| Crystal | System | Method | Remark | Solution energy (taking up monoclinic TaON and giving off rutile TiO2) [eV per Ta] | Change in vacuum-level offset upon doping (face nearer the dopants minus far face) [eV] |
|---|---|---|---|---|---|
| free-standing slab model of the anatase (I41/amd) TiO2 (101) surface containing 6 cation layers | p(2×1), clean surfaces, 1 substitutional Ta at Ti sites with 1 N at O sites per 39 Å² cell, dopants in the surface cation layer | PBEsol on r2SCAN+rVV10 geometries | not checked against measurements | 0.292 | -0.08 |